{"compound": "Ba2Li2STeF2", "space_group": "P4mm", "method": "HSE06", "optical absorption threshold at 10 per micron [eV]": 4.631, "spectral reflectance at 589 nm [%]": 12.71, "refractive index at a wavelength of 589 nm": 2.108, "extinction coefficient κ (λ = 589 nm)": 0.000, "refractive index at a wavelength of 193 nm": 2.183, "extinction coefficient κ (λ = 193 nm)": 1.560}
{"compound": "monoclinic K₂Hf₂O₅", "space_group": "C2/m", "method": "HSE06", "optical absorption threshold at 10 per micron [eV]": 6.818, "spectral reflectance at 589 nm [%]": 7.141, "refractive index at a wavelength of 589 nm": 1.729, "extinction coefficient κ (λ = 589 nm)": 0.000, "refractive index at a wavelength of 193 nm": 2.147, "extinction coefficient κ (λ = 193 nm)": 0.048}
{"compound": "orthorhombic HfGeO₄", "space_group": "Cmmm", "system": "biaxially strained by -3.6% in the (100) plane", "method": "rev-vdW-DF2", "optical absorption threshold at 10 per micron [eV]": 4.863, "spectral reflectance at 589 nm [%]": 14.71, "refractive index at a wavelength of 589 nm": 2.244, "extinction coefficient κ (λ = 589 nm)": 0.003, "refractive index at a wavelength of 193 nm": 2.772, "extinction coefficient κ (λ = 193 nm)": 0.868}
{"compound": "tetragonal Be₄HgTe₅", "space_group": "I-4m2", "method": "HSE06", "optical absorption threshold at 10 per micron [eV]": 2.634, "spectral reflectance at 589 nm [%]": 25.57, "refractive index at a wavelength of 589 nm": 3.046, "extinction coefficient κ (λ = 589 nm)": 0.001, "refractive index at a wavelength of 193 nm": 2.151, "extinction coefficient κ (λ = 193 nm)": 2.935}